{"compound": "VLaNaO4", "space_group": "P4/nmm, no. 129", "method": "r2SCAN+rVV10", "theoretical band gap [eV]": 0.74}
{"compound": "Be3B11C2", "space_group": "Cm", "method": "DFT-r2SCAN", "energy of formation [eV per atom]": -0.10}
{"compound": "K4MnMo3O12", "space_group": "P-1", "method": "r2SCAN+U", "volume [Å³ per atom]": 17.7}
{"compound": "Rb2SnB2O6", "space_group": "R-3m, no. 166", "method": "DFT-r2SCAN", "energy of formation [eV per atom]": -2.27}
{"compound": "SnRhTa", "space_group": "P-62m, no. 189", "method": "r2SCAN+rVV10", "net moment [μB per atom]": 0.00}
{"compound": "Fe2Li11N7", "space_group": "P1, no. 1", "method": "DFT-r2SCAN", "volume [Å³ per atom]": 9.4}
{"compound": "IrO2H", "space_group": "Pmn2_1, no. 31", "method": "r2SCAN+U", "volume [Å³ per atom]": 8.4}
{"compound": "Au3Ac3As4", "space_group": "I-43d, no. 220", "method": "DFT-HSE06", "theoretical least direct gap [eV]": 0.65}